First-principles data

crystal & symmetry & case & functional & remark & result \\
\hline
Ni2GeSi & P21 & - & LDA & - & average DOS within approximately ±0.2 eV of the Fermi level 0.388 states/eV per atom \\
C54 TiSi2 & Fddd & +2% uniaxial strain along [001] & r2SCAN & - & average DOS within approximately ±0.2 eV of the Fermi level 0.353 states/eV per atom \\
TaWSe4 & P-6m2 & - & r2SCAN & - & average DOS within approximately ±0.2 eV of the Fermi level 0.408 states/eV per atom \\
WSeTe & - & sheet, +6% uniaxial strain along a shortest lattice vector & vdW-DF2 & doubtful & average DOS within approximately ±0.2 eV of the Fermi level 0.176 states/eV per atom \\
FeCoPtNi & Pmmm & - & revPBE & - & average DOS within approximately ±0.2 eV of the Fermi level 0.744 states/eV per atom; spin polarization near the Fermi level -57.04 %; maximum site-projected spin moment 3.014 Bohr magnetons \\
cubic PtPdSi & F$\bar{4}$3m & - & WC & - & average DOS within approximately ±0.2 eV of the Fermi level 0.476 states/eV per atom; average Fermi velocity 6.284 10⁵ m/s \\
hexagonal AgAl$_{3}$ & P$\bar{6}$m2 & - & PBEsol & - & average DOS within approximately ±0.2 eV of the Fermi level 0.321 states/eV per atom; average Fermi velocity 10.69 10⁵ m/s \\
Zn2PtGa & F-43m & - & PBE & - & average DOS within approximately ±0.2 eV of the Fermi level 0.299 states/eV per atom; average Fermi velocity 8.881 10⁵ m/s; Drude ħω_p (rms average over x, y and z) 6.799 eV; mean ρ$_{0}$ × λ over crystal directions 10.19 10⁻¹⁶ Ω m² \\
AgCu2Sn & P-6m2 & +1.6% biaxial strain in the (0001) plane, other dimensions held & LDA & - & average DOS within approximately ±0.2 eV of the Fermi level 0.423 states/eV per atom; average Fermi velocity 9.120 10⁵ m/s; strain-induced change in total energy 6.125 meV per atom; mean biaxial stress (tension positive) 3.354 GPa \\
orthorhombic CdCuSSe & Pmm2 & - & r2SCAN & - & average DOS within approximately ±0.2 eV of the Fermi level 0.690 states/eV per atom; average Fermi velocity 3.295 10⁵ m/s \\
trigonal Ge$_{2}$SSe$_{3}$ & P3m1 & - & LDA & - & average DOS within approximately ±0.2 eV of the Fermi level 0.244 states/eV per atom; VRH shear modulus G 20.54 GPa; VRH-averaged elastic modulus E 52.89 GPa; elastic stiffness c11 128.7 GPa; elastic stiffness c12 49.82 GPa; elastic stiffness c13 21.82 GPa \\
trigonal PbSi$_{3}$C$_{2}$Ge$_{2}$ & P3m1 & 15 GPa & PBE & - & average DOS within approximately ±0.2 eV of the Fermi level 0.199 states/eV per atom \\
orthorhombic WTiO$_{4}$ & Cmmm & (010)-plane biaxial strain: +3%, cell clamped out of plane & PBE & - & average DOS within approximately ±0.2 eV of the Fermi level 0.710 states/eV per atom \\
Ta2Nb2AsBi3 & C2 & -2% biaxial strain in the (001) plane & PBE & - & average DOS within approximately ±0.2 eV of the Fermi level 0.253 states/eV per atom \\
tetragonal BaSnNb$_{2}$O$_{6}$ & P4/mmm & - & vdW-DF-C09 & - & average DOS within approximately ±0.2 eV of the Fermi level 0.304 states/eV per atom \\
rhombohedral Sb$_{2}$Al$_{3}$P$_{2}$As$_{3}$ & R3m & - & r2SCAN & - & average DOS within approximately ±0.2 eV of the Fermi level 0.214 states/eV per atom \\
ZrMoGeSi3 & Amm2 & on the lattice of WMoGeSi3 & LDA & - & average DOS within approximately ±0.2 eV of the Fermi level 0.375 states/eV per atom \\
cubic CdAu$_{3}$ & Pm$\bar{3}$m & - & WC & doubtful & average DOS within approximately ±0.2 eV of the Fermi level 0.299 states/eV per atom; average Fermi velocity 11.48 10⁵ m/s \\
orthorhombic CoPt$_{2}$Ni$_{2}$ & Imm2 & - & LDA & - & average DOS within approximately ±0.2 eV of the Fermi level 1.376 states/eV per atom; spin polarization near the Fermi level -54.95 %; maximum site-projected spin moment 1.790 Bohr magnetons \\
monoclinic Pt$_{3}$PdSi$_{4}$ & Pm & +2.4% (100) biaxial strain & PBEsol & - & average DOS within approximately ±0.2 eV of the Fermi level 0.258 states/eV per atom; strain-induced change in total energy 15.25 meV per atom; mean biaxial stress (tension positive) 6.623 GPa \\
rutile-type ruthenium(IV) oxide & - & -0.5% axial strain in the [001] direction & optB88-vdW & - & average DOS within approximately ±0.2 eV of the Fermi level 0.553 states/eV per atom; strain-induced change in total energy 0.406 meV per atom; uniaxial tensile stress (negative in compression) -1.899 GPa \\
Sn & Pm-3m & - & SCAN & - & average DOS within approximately ±0.2 eV of the Fermi level 0.538 states/eV per atom; average Fermi velocity 13.69 10⁵ m/s \\
PtCu3 & Pm-3m & - & PBE & - & average DOS within approximately ±0.2 eV of the Fermi level 0.436 states/eV per atom; average Fermi velocity 5.978 10⁵ m/s; VRH shear modulus G 55.24 GPa; VRH-averaged elastic modulus E 149.4 GPa; elastic stiffness c11 208.9 GPa; elastic stiffness c12 148.0 GPa \\
PtGe & P213 & - & r2SCAN & - & average DOS within approximately ±0.2 eV of the Fermi level 0.289 states/eV per atom \\
B2 RuHf & - & - & r2SCAN & - & average DOS within approximately ±0.2 eV of the Fermi level 0.180 states/eV per atom; average Fermi velocity 7.883 10⁵ m/s; VRH shear modulus G 110.4 GPa; VRH-averaged elastic modulus E 282.3 GPa; elastic stiffness c11 417.7 GPa; elastic stiffness c12 110.4 GPa \\
cubic Fe$_{2}$Ni & Fd$\bar{3}$m & - & PBE & - & average DOS within approximately ±0.2 eV of the Fermi level 0.858 states/eV per atom; spin polarization near the Fermi level -20.99 %; maximum site-projected spin moment 2.108 Bohr magnetons \\
Ag6O2ClI & P4/mmm & - & PBE+D3(BJ) & doubtful & average DOS within approximately ±0.2 eV of the Fermi level 0.097 states/eV per atom \\
tetragonal Ba$_{3}$Zr$_{3}$Sn$_{2}$C$_{2}$ & P$\bar{4}$m2 & - & TPSS & - & average DOS within approximately ±0.2 eV of the Fermi level 0.608 states/eV per atom \\
rhombohedral AgCrSeTe & R3m & -3% (0001) biaxial strain & r2SCAN & - & average DOS within approximately ±0.2 eV of the Fermi level 0.447 states/eV per atom; average Fermi velocity 4.186 10⁵ m/s; spin polarization near the Fermi level 84.05 %; maximum site-projected spin moment 3.434 Bohr magnetons \\
rhombohedral MgSiAs$_{2}$ (magnesium silicon arsenide) & R$\bar{3}$m & - & PBE & - & average DOS within approximately ±0.2 eV of the Fermi level 0.428 states/eV per atom; average Fermi velocity 6.365 10⁵ m/s \\
orthorhombic Nb$_{2}$SnS & Imm2 & - & PBEsol & - & average DOS within approximately ±0.2 eV of the Fermi level 0.420 states/eV per atom; average Fermi velocity 3.425 10⁵ m/s \\
tetragonal Co$_{2}$Pd & I4/mcm & at the lattice parameters of Co$_{2}$Cu & SCAN & - & average DOS within approximately ±0.2 eV of the Fermi level 0.924 states/eV per atom; spin polarization near the Fermi level -73.40 %; maximum site-projected spin moment 1.967 Bohr magnetons \\